Task: estimate the r2SCAN+rVV10 result for one H2 molecule on free-standing graphene with a divacancy whose 4 rim atoms are replaced by N (physisorbed configuration) (remark: the molecule can also react with the sheet).
Answer: H-H bond length in the molecule 0.748 Å, maximum atomic displacement in the sheet 0.01 Å and total magnetization 0.00 Bohr magnetons